Computed values

Calculations on the reaction N-H* + AlMe3 → N-AlMe2* + CH4 (first ligand exchange) on Si(100)-(2×1), with one NH2 and one H on each dimer, and every NH2 on the same side of the row (1.18 nm² cell) with transition-state theory on r2SCAN+rVV10 (remark: this method missed its lab check on barriers) yield a common logarithm of the reaction rate in s⁻¹ per open site under 1 Torr of reactant gas at 300 °C of 2.1, a common logarithm of the reaction rate in s⁻¹ per open site under 1 Torr of reactant gas at 400 °C of 1.7, a log10(k$_f$/s⁻¹) at 100 °C starting from the adsorbed pre-reaction complex of -0.2, a log10(k$_f$/s⁻¹) at 200 °C starting from the adsorbed pre-reaction complex of 2.5, a log10(k$_f$/s⁻¹) at 300 °C starting from the adsorbed pre-reaction complex of 4.3 and a log10(k$_f$/s⁻¹) at 400 °C starting from the adsorbed pre-reaction complex of 5.6.
With transition-state theory on RPBE//r2SCAN+rVV10, we obtain for the etch step (*GeH)(*Si)2SiH + H2O(g) → (*Si)2SiH(OH) + *GeH2 (H2O breaking the Si-Ge dimer bond) on H-terminated Si$_{0.5}$Ge$_{0.5}$(100)-(2×1) with one H per dimer atom (Si site with initial bond lengths Si–H 1.49 Å, Si–Si 2.35 and 2.36 Å, Si–Ge 2.46 Å, cleavage of the 2.46 Å bond, 1.22 nm² surface cell) (remark: r2SCAN+rVV10 missed its lab check on barriers; one random arrangement of the alloy) a log10 of the elementary-step rate per free surface site in s⁻¹ from the gas at p = 1 Torr and T = 25 °C of -19.7, a log10 of the elementary-step rate per free surface site in s⁻¹ from the gas at p = 1 Torr and T = 250 °C of -10.0 and a log10 of the elementary-step rate per free surface site in s⁻¹ from the gas at p = 1 Torr and T = 600 °C of -4.8.
Calculations on the reaction CH3Cl(g) → CH3* + Cl* (dissociative adsorption) at two neighbouring top atoms (bare Si and bare Si) on otherwise H-covered 4H-SiC(0001) (0.98 nm² cell) with transition-state theory on r2SCAN+rVV10 (remark: this method missed its lab check on barriers; a spin crossing wasn't calculated; its electronic state is in doubt) yield a common logarithm of the barrier-crossing frequency per free site, in s⁻¹, from the gas at 1 Torr and 1100 °C of 3.9, a common logarithm of the barrier-crossing frequency per free site, in s⁻¹, from the gas at 1 Torr and 1350 °C of 4.0 and a common logarithm of the barrier-crossing frequency per free site, in s⁻¹, from the gas at 1 Torr and 1600 °C of 4.1.
With transition-state theory on rev-vdW-DF2//r2SCAN+rVV10, we obtain for the etch step (*NH)2(*O)SiF + HCl(g) → (*NH)2SiClF + *OH (HCl breaking the Si-O back bond; NH in place of two of the site's O neighbours) on α-cristobalite SiO$_2$(101) slab terminated by 4.9 single Si–OH groups per nm² of surface (periodic slab with a lateral area of 1.63 nm²) (remark: r2SCAN+rVV10 missed its lab check on barriers) a log10 of the elementary-step rate per free surface site in s⁻¹ from the gas at p = 1 Torr and T = 25 °C of -24.1, a log10 of the elementary-step rate per free surface site in s⁻¹ from the gas at p = 1 Torr and T = 250 °C of -12.8, a log10 of the elementary-step rate per free surface site in s⁻¹ from the gas at p = 1 Torr and T = 600 °C of -6.8, a log₁₀[k(25 °C)/s⁻¹] for reaction from the adsorbed complex of -21.7, a log₁₀[k(250 °C)/s⁻¹] for reaction from the adsorbed complex of -7.3 and a log₁₀[k(600 °C)/s⁻¹] for reaction from the adsorbed complex of 0.4.